First-principles data

compound  theory  remark  energy change on adsorbing an isolated atom on the surface (negative if bound) [eV]
a single Nb adatom on Al(100)  r²SCAN+rVV10  this method missed its lab check on metal adatoms; the adatom is metastable, as it's lower once it enters or rearranges the surface; functionals disagree on its spin  -4.379
a single Co adatom on Cu(111) with Co in a quarter of its top layer  PBEsol  the same calculation in r2SCAN+rVV10 missed its lab check on metal adatoms; the added element's arrangement is assumed  -4.148
a single N adatom on Rh(111)  PBEsol  not checked against measurements  -6.089
single Cu atom adsorbed on the Pt(111) surface at 1/4 ML S coverage  RPBE  the same calculation in r2SCAN+rVV10 missed its lab check on metal adatoms; the added element's arrangement is assumed  -2.178
single adatom of Co on Mo(110) with one quarter of its top-layer sites taken by Zn  PBEsol  the same calculation in r2SCAN+rVV10 missed its lab check on metal adatoms; the added element's arrangement is assumed  -5.052